Simulation summary

HSE06 gives Ag2ZnSiS2Te2 (space group C2) a mean distance between the silver site and the 4 closest atoms of 2.691 angstrom.

When unstrained YVO4 (I41/amd) is measured, the band gap is 3.7 eV (host lattice of activated phosphor). DD-RSH-CAM predicts that scheelite-type yttrium orthovanadate (-3% biaxial strain in the (100) plane, other dimensions held) has a calculated direct gap E_g,dir of 5.805 eV.